First-principles data

GGA-PBEsol gives hexagonal Th-Ni-Al compound ThNiAl in P-62m a theoretical band gap of 0.00 eV.
MACE-MPA-0 (machine-learned potential) gives the (11-20) surface plane of trigonal Fe-Co-Ni compound Fe2CoNi3 in P-3m1 (t_film = 3.7 Å) a surface energy of 2.28 J/m².
WC predicts that the (001) surface of CaInF6 in Fm-3m (17.2 Å film) (remark: doubtful: it includes the strain energy of another functional's geometry) has a surface energy of 0.25 J/m².
GGA-PBEsol predicts that the Si_Pt defect in Cr3Si-type Ti3Pt (1 of 8 replaced) has a substitution energy of 0.39 eV.
r²SCAN predicts that tetragonal Hf-Mo-Ga compound Hf2MoGa5 in I4/mmm has a lattice constant a of 5.717 Å and a lattice constant c of 8.111 Å.
r2SCAN+D4 gives the N_O defect (site 2 of 3) in orthorhombic strontium copper oxide (Sr3Cu2O5) in Immm (1 of 25 replaced) a density of states within about 0.4 eV of the Fermi level of 0.223 states/eV per atom.
LDA gives Bi substituting for Ti in Ti3Ni4 in R-3 (1 in 12) (remark: doubtful: the cells may differ in a second way, such as a distortion that only some of them made, so their differences needn't come from the stated change) a density of states within about 0.4 eV of the Fermi level of 0.780 states/eV per atom.
r²SCAN gives the K_Zr defect (site 1 of 4) in trigonal zirconium telluride (Zr5Te6) in P-3m1 (1 of 15 replaced) a lattice constant a of 12.21 Å, a lattice constant c of 6.931 Å, a mean distance from the doped site to its 6 nearest neighbours of 3.163 Å and a change in volume per atom of 3.490 %.